First-principles data

La₄BiSbO₄ (P4/nmm, No. 129), periodic 2/2 multilayer by GGA-PBEsol => mean atomic volume 23 Å3/atom